Simulation summary

GGA-PBEsol run on GdFe₂ (space group Fd3̄m, #227) (remark: not the ground state) finished: average DOS within approximately ±0.2 eV of the Fermi level = 1.173 states/eV per atom, spin polarisation in the vicinity of the Fermi level = -16.59 %, largest atomic spin magnetic moment = 6.629 μB
r²SCAN run on Ag₆In (space group C2/m, #12) finished: average DOS within approximately ±0.2 eV of the Fermi level = 0.266 states/eV per atom
rMGGAC run on AgCuGa4 (space group P4/mmm) finished: average DOS within approximately ±0.2 eV of the Fermi level = 0.282 states/eV per atom
SCAN run on TaNb₂C (space group P6₃/mmc, #194) finished: average DOS within approximately ±0.2 eV of the Fermi level = 0.933 states/eV per atom
LDA (VWN) run on La5Ga (space group Cmmm) finished: average DOS within approximately ±0.2 eV of the Fermi level = 1.334 states/eV per atom
r2SCAN+SOC run on SrMg₂Cu (space group R3m, #160), on the lattice of SrMg2Pt finished: average DOS within approximately ±0.2 eV of the Fermi level = 0.627 states/eV per atom, mean carrier speed at the Fermi energy = 5.736 10⁵ m/s
GGA-PBEsol run on CoRh₂Pt (space group I4̄m2, #119), on the lattice of RuRh2Pt finished: average DOS within approximately ±0.2 eV of the Fermi level = 1.472 states/eV per atom, mean carrier speed at the Fermi energy = 2.934 10⁵ m/s, spin polarisation in the vicinity of the Fermi level = -15.52 %, largest atomic spin magnetic moment = 1.908 μB
WC run on Ru₃Pd₃Ge₂Si (space group Amm2, #38) finished: average DOS within approximately ±0.2 eV of the Fermi level = 0.684 states/eV per atom
DFT-LDA run on B19 TiPt (space group Pmma, #51), +2% biaxial strain in the (001) plane finished: average DOS within approximately ±0.2 eV of the Fermi level = 1.112 states/eV per atom, mean carrier speed at the Fermi energy = 3.135 10⁵ m/s
PBEsol+SOC run on Ir₂Cu₂Ni (space group R3̄m, #166) finished: average DOS within approximately ±0.2 eV of the Fermi level = 0.941 states/eV per atom, largest atomic spin magnetic moment = 0.055 μB, highest atom-resolved orbital moment m_L in absolute value = 0.007 μB
HSE run on Au₃GaBi₂ (space group I4/mmm, #139), on the lattice of Au3SnBi2 (remark: doubtful) finished: average DOS within approximately ±0.2 eV of the Fermi level = 0.415 states/eV per atom
DFT-LDA run on YNiGe (space group P63/mmc) finished: average DOS within approximately ±0.2 eV of the Fermi level = 0.751 states/eV per atom
r²SCAN run on ScTiNbAu (space group P4mm, #99) finished: average DOS within approximately ±0.2 eV of the Fermi level = 1.120 states/eV per atom
optB88-vdW run on YScAuAg (space group F-43m) finished: average DOS within approximately ±0.2 eV of the Fermi level = 0.747 states/eV per atom, mean carrier speed at the Fermi energy = 3.846 10⁵ m/s
DFT-LDA run on Hf₃Al₂B₄ (space group R32, #155), +0.8% uniaxial strain along [1-100] finished: average DOS within approximately ±0.2 eV of the Fermi level = 0.124 states/eV per atom, energy relative to the unstrained structure = 0.720 meV per atom, uniaxial stress (tension positive) = 2.408 GPa
OFR2 run on A15 Nb₃Au, +3% biaxial strain in the (111) plane, other dimensions held finished: average DOS within approximately ±0.2 eV of the Fermi level = 1.505 states/eV per atom, energy relative to the unstrained structure = 37.46 meV per atom, mean biaxial stress (tension positive) = 10.97 GPa